DFT results

When a slab model of the orthorhombic Pca21 ZrO2 (110) surface (free-standing, 16 cation layers) (bulk P ∥ c, clean slab) is calculated with r2SCAN+rVV10 (remark: not checked against measurements), the spacing between cation layers 1 and 2 (counted from the surface, mean of both faces) is 1.329 Å, the spacing between cation layers 2 and 3 (counted from the surface, mean of both faces) is 2.207 Å, the spacing between cation layers 3 and 4 (counted from the surface, mean of both faces) is 1.526 Å, the spacing between cation layers 4 and 5 (counted from the surface, mean of both faces) is 2.086 Å, the spacing between cation layers 5 and 6 (counted from the surface, mean of both faces) is 1.583 Å and the spacing between cation layers 6 and 7 (counted from the surface, mean of both faces) is 2.058 Å.

We ran r2SCAN+rVV10 on a vacuum-separated HfO2 (111) slab containing 5 cation layers and constructed from the monoclinic structure (space group P21/c) (per face and per 49 Å² cell: 2 O exchanged, each for 2 F) (remark: not checked against measurements) and found that its spacing between cation layers 1 and 2 (counted from the surface, mean of both faces) is 2.826 Å and its spacing between cation layers 2 and 3 (counted from the surface, mean of both faces) is 2.813 Å.

When a slab model of the orthorhombic Pca21 Hf0.5Zr0.5O2 (110) surface (free-standing, 3 cation layers) (polar axis along c, alternating Hf and Zr planes, clean surfaces) is calculated with r2SCAN+rVV10 (remark: not checked against measurements; it may have no barrier to the lower form; only metastable), the spacing between cation layers 1 and 2 (counted from the face with the higher vacuum level) is 1.997 Å and the spacing between cation layers 2 and 3 (counted from the face with the higher vacuum level) is 1.403 Å.